crystal & symmetry & case & functional & remark & result & experimental value \\
\hline
W$_{5}$Mo$_{4}$ & C2/m & (100) surface plane, 18.9 Å thick & r²SCAN & - & work function 4.00 eV & - \\
Sr$_{2}$Ni$_{2}$Sn$_{2}$N & C2/m & - & SevenNet-l3i5 (machine-learned potential) & without LO-TO splitting & ω$_{max}$(Γ) 678 cm-1 & - \\
LaIr$_{4}$B$_{4}$ & P4$_{2}$/n & (001) surface plane, 7.9 Å thick & rev-vdW-DF2 & doubtful: it includes the strain energy of another functional's geometry & γ$_{surf}$ 2.32 J/m^2 & - \\
ordered Sn$_{0.125}$Ge$_{0.125}$Si$_{0.75}$ & Pmm2 & neutral vacant Ge site (Va$_\text{Ge}$), supercell size: 32 atoms, reference: pure elements & PBEsol & - & ΔE$_{f}$ 3.28 eV & - \\
CaAg$_{6}$Ga$_{4}$ & P$\bar{6}$m2 & - & PBEsol & - & density of states within about 0.4 eV of the Fermi energy 0.350 states/eV per atom; Hill-averaged shear modulus G$_{H}$ 16.83 GPa; polycrystalline Young's modulus (Hill) 47.45 GPa; elastic stiffness c11 117.5 GPa; elastic stiffness c12 95.95 GPa; elastic stiffness c13 62.17 GPa & - \\
LN-type ZnTiO$_{3}$ & - & vanadium atom occupying a Ti lattice site, 1/8 substitution & r2SCAN+rVV10 & doubtful: the run may have ended in a false, metastable or unconverged electronic or spin state & substitution energy E$_{sub}$ 2.56 eV & - \\
Mn$_{2}$FeAl & F$\bar{4}$3m & - & BEEF-vdW & doubtful: a reported test of magnetic order or of stability may not show what is said of it & highest spin moment of any atom 3.013 Bohr magnetons & - \\
Fr2Se & - & (110) film, about 15 Å thick, with K for the outermost Fr & r²SCAN & - & valence band maximum below the vacuum level 3.74 eV & - \\
CoCuAl2 & Fm-3m & - & LDA & - & density of states within about 0.4 eV of the Fermi energy 0.515 states/eV per atom & - \\
W2NiB2 & Immm & Al substituting for B, 1 in 14 & r²SCAN & - & density of states within about 0.4 eV of the Fermi energy 0.309 states/eV per atom & - \\
Pb$_{8}$Se$_{3}$Te$_{2}$S$_{3}$ & P2/m & - & LDA & doubtful: it includes the strain energy of another functional's geometry & enthalpy of mixing ΔH$_{mix}$ from the P2/m end members Pb$_{8}$Se$_{3}$Te$_{5}$ and Pb$_{8}$Se$_{3}$S$_{5}$ 33.51 meV per atom & - \\
B2 NiMn & - & - & r2SCAN+rVV10 & - & density of states within about 0.4 eV of the Fermi energy 0.496 states/eV per atom; DOS spin polarization near E$_{F}$ -37.63 %; highest spin moment of any atom 3.840 Bohr magnetons & - \\
Y$_{8}$As$_{3}$PS$_{3}$ & R$\bar{3}$m & - & HSE06 & - & density of states within about 0.4 eV of the Fermi energy 0.315 states/eV per atom & - \\
ordered Si$_{0.5}$Ge$_{0.5}$ & Pmmn & neutral Li interstitial defect (Li$_\text{i}$), supercell of 32 atoms, under germanium-rich conditions & PET-MAD-S 1.6 (machine-learned potential) & - & ΔE$_{f}$ -0.28 eV & - \\
Li$_{2}$YBiTe$_{4}$ & P2/m & neutral Li on the Te site (Li$_\text{Te}$) (next to 2 Bi, 3 Li and 1 Y), supercell size: 32 atoms & HSE06 & doubtful: a hybrid seldom loses a moment, so this one has probably kept a false state from its start & theoretical width of the largest electronic gap close to E$_{F}$ 0.843 eV; theoretical ε(lowest unoccupied) − ε(highest occupied) 0.000 eV; total magnetization of the cell 0.000 Bohr magnetons; highest spin moment of any atom 0.000 Bohr magnetons & - \\
PtIn$_{2}$ & I4/mcm & - & r²SCAN & - & lattice parameter a 6.642 Å; c-axis lattice parameter 5.562 Å; density 11.50 g/cm3; mean NN distance 2.831 Å; minimum interatomic distance 2.781 Å & PtIn2 (damiaoite, Fm-3m): density 10.94 g/cm³ (given as specific gravity) \\
MgLaNi$_{2}$Si$_{2}$ & P$\bar{3}$m1 & neutral vacant Si site (Va$_\text{Si}$), supercell size: 24 atoms & HSE06 & - & density of states within about 0.4 eV of the Fermi energy 0.443 states/eV per atom & - \\
Ag$_{5}$Sn & C2/m & - & PBEsol & doubtful: two programs disagree under PBEsol & optical constant n at 193 nm 1.120 & - \\
MgCd$_{2}$S$_{2}$Se & Cm & neutral Mg interstitial (Mg$_\text{i}$), supercell size: 36 atoms & HSE06 & - & theoretical width of the largest electronic gap close to E$_{F}$ 1.255 eV; theoretical ε(lowest unoccupied) − ε(highest occupied) 0.713 eV & - \\
Zr2Sn & P63/mmc & - & PET-OMat-S (machine-learned potential) & - & bulk modulus K 101 GPa & - \\
Sc$_{5}$RuPd$_{4}$ & P4/mmm & - & HSE06 & doubtful: it includes the strain energy of another functional's geometry & ΔH$_{f}$ -1.03 eV atom⁻¹ & - \\
Ir4PtAl5 & P4/mmm & - & HSE06 & doubtful: it includes the strain energy of another functional's geometry & ΔH$_{f}$ -1.14 eV atom⁻¹ & - \\
ordered YGa$_{1.5}$Al$_{1.5}$ & R$\bar{3}$m & neutral Al on the Ga site (Al$_\text{Ga}$), supercell size: 32 atoms, reference: pure elements & HSE06 & doubtful: it includes the strain energy of another functional's geometry & ΔE$_{f}$ 0.11 eV & - \\
bcc V & - & substitutional Mg (Mg$_\text{V}$), 1/32 substitution & PBEsol & - & substitution energy E$_{sub}$ 1.48 eV & - \\